Calculated properties

formula	system	theory	remark	result
bare Cu(111)	reaction benzaldehyde → C7H5O* + H* (by C-H scission), 0.88 nm² cell, gas at 10 Pa	transition-state theory on r2SCAN+rVV10	this method missed its lab check on sticking probabilities	Arrhenius activation energy of the reaction from the adsorbed state at 250 °C 0.99 eV; log10 of the forward prefactor in s⁻¹ at 250 °C, with the adsorbed state as the initial state 14.1; log10(k/s⁻¹) from the adsorbed state at 250 °C 4.5; log10 kr (reverse reaction, kr in s⁻¹) at 250 °C 8.8; log10 of the probability of reaction per gas-surface collision at 250 °C -3.0
amorphous Al₂O₃ film surface with an areal OH density of 7.2/nm²	reaction O-[C2H6ClSi]* + MoO2Cl2 → O-MoO2Cl* + [C2H6ClSi]Cl at a full inhibitor layer of dichlorodimethylsilane (bound by SiMe2Cl2 + H* → SiC2H6Cl* + HCl; 3.6 per nm²), 1.11 nm² surface unit cell, gas-phase pressure of 10 Pa	transition-state theory on rev-vdW-DF2//r2SCAN+rVV10	not checked against measurements; one patch of a glass that a learned potential made; the slab has a lower form; with estimated vibrations	Arrhenius activation energy of the reaction from the adsorbed state at 400 °C 2.16 eV; log10(k/s⁻¹) from the adsorbed state at 400 °C -3.8; log10 kr (reverse reaction, kr in s⁻¹) at 400 °C 8.8; log10 of the probability of reaction per gas-surface collision at 400 °C -18.6
amorphous SiO₂ film surface with an areal OH density of 4.1/nm²	reaction O-H* + MoO2Cl2 → O-MoO2Cl* + HCl at a full inhibitor layer of aniline (bound by aniline + OH* → C6H6N* + H2O; 3.4 per nm²), 1.45 nm² surface unit cell, gas-phase pressure of 10 Pa	transition-state theory on optB88-vdW//r2SCAN+rVV10	not checked against measurements; one patch of a glass that a learned potential made; the slab has a lower form; with estimated vibrations	Arrhenius activation energy of the reaction from the adsorbed state at 400 °C 1.76 eV; log10(k/s⁻¹) from the adsorbed state at 400 °C -0.8; log10 kr (reverse reaction, kr in s⁻¹) at 400 °C 3.4; log10 of the probability of reaction per gas-surface collision at 400 °C -13.1
a-MoO₃ with 4.1 OH/nm² (Mo native oxide model)	reaction O-H* + MoO2Cl2 → O-MoO2Cl* + HCl at a full inhibitor layer of aniline (bound by aniline + OH* → C6H6N* + H2O; 2.7 per nm²), less one molecule per cell,, 1.46 nm² surface unit cell, gas-phase pressure of 10 Pa	transition-state theory on r2SCAN+rVV10	not checked against measurements; a structure isn't fully relaxed; from a constrained structure, not a true saddle; one patch of a glass that a learned potential made; with estimated vibrations	Arrhenius activation energy of the reaction from the adsorbed state at 400 °C 0.93 eV; log10 of the forward prefactor in s⁻¹ at 400 °C, with the adsorbed state as the initial state 13.2; log10(k/s⁻¹) from the adsorbed state at 400 °C 6.2; log10 kr (reverse reaction, kr in s⁻¹) at 400 °C 9.6